First-principles data

Calculations on YFe2B2 (P-1) with DFT-r2SCAN yield a N_4d(EF) of Y in states/(eV·Y atom) of 0.49, a N_3d(EF) of Fe in states/(eV·Fe atom) of 0.69 and a N_2p(EF) of B in states/(eV·B atom) of 0.21.
With DFT-r2SCAN, we obtain for tetragonal Pd4AuIn3 (P4/mmm, no. 123) a N_4d(EF) of Pd in states/(eV·Pd atom) of 0.25, a N_5d(EF) of Au in states/(eV·Au atom) of 0.11, a N_5s(EF) of In in states/(eV·In atom) of 0.073 and a N_5p(EF) of In in states/(eV·In atom) of 0.37.
With DFT-r2SCAN, we obtain for monoclinic Ca2Ag3Sn2 (C2/m, no. 12) a N_3d(EF) of Ca in states/(eV·Ca atom) of 0.25, a N_4d(EF) of Ag in states/(eV·Ag atom) of 0.037, a N_5s(EF) of Sn in states/(eV·Sn atom) of 0.028 and a N_5p(EF) of Sn in states/(eV·Sn atom) of 0.37.
With DFT-r2SCAN, we obtain for orthorhombic CuGe2SiAs4 (Fmm2, no. 42) a N_3d(EF) of Cu in states/(eV·Cu atom) of 0.062, a N_4s(EF) of Ge in states/(eV·Ge atom) of 0.17, a N_4p(EF) of Ge in states/(eV·Ge atom) of 0.19, a N_3p(EF) of Si in states/(eV·Si atom) of 0.070, a N_4s(EF) of As in states/(eV·As atom) of 0.043 and a N_4p(EF) of As in states/(eV·As atom) of 0.19.
Calculations on tetragonal La2MgPt4Si3 (P-4m2, no. 115) with DFT-r2SCAN yield a N_5d(EF) of La in states/(eV·La atom) of 0.59, a N_4f(EF) of La in states/(eV·La atom) of 0.070, a N_5d(EF) of Pt in states/(eV·Pt atom) of 0.26 and a N_3p(EF) of Si in states/(eV·Si atom) of 0.34.
With DFT-r2SCAN, we obtain for tetragonal TaNb14Au (P4/mmm, no. 123) a N_5d(EF) of Ta in states/(eV·Ta atom) of 0.80, a N_4d(EF) of Nb in states/(eV·Nb atom) of 0.81 and a N_5d(EF) of Au in states/(eV·Au atom) of 0.078.
With DFT-r2SCAN, we obtain for rhombohedral Au4Zn3 (R-3, no. 148) a N_5d(EF) of Au in states/(eV·Au atom) of 0.058 and a N_3d(EF) of Zn in states/(eV·Zn atom) of 0.005.
With DFT-r2SCAN, we obtain for tetragonal Hf4IrSi (P4/mcc, no. 124) a N_5d(EF) of Hf in states/(eV·Hf atom) of 1.29, a N_5d(EF) of Ir in states/(eV·Ir atom) of 0.49 and a N_3p(EF) of Si in states/(eV·Si atom) of 0.18.
With DFT-r2SCAN, we obtain for tetragonal La2Ir4ZnAs3 (P-4m2, no. 115) a N_5d(EF) of La in states/(eV·La atom) of 0.56, a N_4f(EF) of La in states/(eV·La atom) of 0.093, a N_5d(EF) of Ir in states/(eV·Ir atom) of 0.35, a N_3d(EF) of Zn in states/(eV·Zn atom) of 0.016, a N_4s(EF) of As in states/(eV·As atom) of 0.031 and a N_4p(EF) of As in states/(eV·As atom) of 0.21.
Calculations on monoclinic PtAg2Au4 (C2/m, no. 12) with DFT-r2SCAN yield a N_5d(EF) of Pt in states/(eV·Pt atom) of 0.48, a N_4d(EF) of Ag in states/(eV·Ag atom) of 0.038 and a N_5d(EF) of Au in states/(eV·Au atom) of 0.093.
With DFT-r2SCAN, we obtain for Au5Sb (P-62m) a N_5d(EF) of Au in states/(eV·Au atom) of 0.081, a N_5s(EF) of Sb in states/(eV·Sb atom) of 0.034 and a N_5p(EF) of Sb in states/(eV·Sb atom) of 0.51.
With DFT-r2SCAN, we obtain for SrCu2Au3 (P6/mmm) a N_4d(EF) of Sr in states/(eV·Sr atom) of 0.67, a N_3d(EF) of Cu in states/(eV·Cu atom) of 0.11 and a N_5d(EF) of Au in states/(eV·Au atom) of 0.14.
With r2SCAN+rVV10, we obtain for rhombohedral K3CePu3Se8 (R-3m, no. 166) a N_5d(EF) of Ce in states/(eV·Ce atom) of 0.006, a N_4f(EF) of Ce in states/(eV·Ce atom) of 5.29, a N_6d(EF) of Pu in states/(eV·Pu atom) of 0.033, a N_5f(EF) of Pu in states/(eV·Pu atom) of 2.58 and a N_4p(EF) of Se in states/(eV·Se atom) of 0.038.
With DFT-r2SCAN, we obtain for tetragonal RuIr2 (I4/mmm, no. 139) a N_4d(EF) of Ru in states/(eV·Ru atom) of 0.86 and a N_5d(EF) of Ir in states/(eV·Ir atom) of 0.72.
Calculations on orthorhombic Ti13In3 (Amm2, no. 38) with DFT-r2SCAN yield a N_3d(EF) of Ti in states/(eV·Ti atom) of 0.74, a N_5s(EF) of In in states/(eV·In atom) of 0.022 and a N_5p(EF) of In in states/(eV·In atom) of 0.28.
With DFT-r2SCAN, we obtain for tetragonal Mg6CuIn (I4/mmm, no. 139) a N_3d(EF) of Cu in states/(eV·Cu atom) of 0.076, a N_5s(EF) of In in states/(eV·In atom) of 0.074 and a N_5p(EF) of In in states/(eV·In atom) of 0.50.
Calculations on rhombohedral Ag6NpCl12 (R-3, no. 148) with r2SCAN+U yield a N_4d(EF) of Ag in states/(eV·Ag atom) of 0.35, a N_6d(EF) of Np in states/(eV·Np atom) of 0.021, a N_5f(EF) of Np in states/(eV·Np atom) of 0.045 and a N_3p(EF) of Cl in states/(eV·Cl atom) of 0.22.
With DFT-r2SCAN, we obtain for monoclinic Sc3IrSi3 (C2/m, no. 12) a N_3d(EF) of Sc in states/(eV·Sc atom) of 0.63, a N_5d(EF) of Ir in states/(eV·Ir atom) of 0.43 and a N_3p(EF) of Si in states/(eV·Si atom) of 0.19.
With DFT-r2SCAN, we obtain for tetragonal Ti3Pd5 (P4/mmm, no. 123) a N_3d(EF) of Ti in states/(eV·Ti atom) of 0.89 and a N_4d(EF) of Pd in states/(eV·Pd atom) of 0.16.
Calculations on CaMgPt2P2 (Pmc21) with DFT-r2SCAN yield a N_3d(EF) of Ca in states/(eV·Ca atom) of 0.20, a N_5d(EF) of Pt in states/(eV·Pt atom) of 0.12 and a N_3p(EF) of P in states/(eV·P atom) of 0.17.
With r2SCAN+rVV10, we obtain for Na2Cu2TiTe4 (C2/m) a N_3d(EF) of Cu in states/(eV·Cu atom) of 0.068, a N_3d(EF) of Ti in states/(eV·Ti atom) of 0.44, a N_5s(EF) of Te in states/(eV·Te atom) of 0.002 and a N_5p(EF) of Te in states/(eV·Te atom) of 0.15.
Calculations on tetragonal Ca4Mg3Ga (P4/mmm, no. 123) with DFT-r2SCAN yield a N_3d(EF) of Ca in states/(eV·Ca atom) of 0.63, a N_4s(EF) of Ga in states/(eV·Ga atom) of 0.039 and a N_4p(EF) of Ga in states/(eV·Ga atom) of 0.55.
Calculations on cubic Ca3Pd4Ge4 (I-43m, no. 217) with DFT-r2SCAN yield a N_3d(EF) of Ca in states/(eV·Ca atom) of 0.38, a N_4d(EF) of Pd in states/(eV·Pd atom) of 0.31, a N_4s(EF) of Ge in states/(eV·Ge atom) of 0.035 and a N_4p(EF) of Ge in states/(eV·Ge atom) of 0.57.
Calculations on orthorhombic SrCoNb2N4 (Cmcm, no. 63) with DFT-r2SCAN yield a N_4d(EF) of Sr in states/(eV·Sr atom) of 0.022, a N_3d(EF) of Co in states/(eV·Co atom) of 0.26, a N_4d(EF) of Nb in states/(eV·Nb atom) of 0.17 and a N_2p(EF) of N in states/(eV·N atom) of 0.053.